{"compound": "AgBiCr4O14", "space_group": "No. 79", "method": "r2SCAN + SOC", "remark": "The holes are so heavy that they may hop rather than move in bands, which the calculation assumes", "undoped conductivity over relaxation time (a, 900 K) [×10¹⁸ per Ω m s]": 3.2e-05, "undoped conductivity over relaxation time (c, 900 K) [×10¹⁸ per Ω m s]": 1.7e-05}
{"compound": "Ag2Ba2NpS5", "space_group": "No. 12", "method": "r2SCAN+rVV10", "highest phonon frequency [cm-1]": 315, "highest longitudinal phonon frequency at gamma [cm-1]": 314, "mean phonon frequency [cm-1]": 154, "Debye temperature of the mean phonon frequency [K]": 296, "widest phonon gap [cm-1]": 48, "zero point energy [meV/atom]": 28.7}